1. reduced-density amorphous InGaZnO₄ (ρ = 5.53 g cm⁻³), Zn atom (bonded to 4 O; 3.45 Å from the defect) at interstitial H (charge -1; as H on metal; nearest metals In at 1.8 Å, In at 2.0 Å, In at 3.3 Å, Zn at 3.4 Å and Ga at 3.4 Å): r²SCAN (remark: not checked against measurements; a learned potential made the glass; usually not the lowest form at this charge; without the cell's charged background, about 0.2 eV higher per unit of positive charge; with the core hole its sign may differ) initial-state Zn 1s core-level shift (CLS) from the mean Zn binding energy in the defect-free film -0.35 eV, Zn 1s binding energy shift in the initial-state approximation, relative to the same atom without the defect -0.11 eV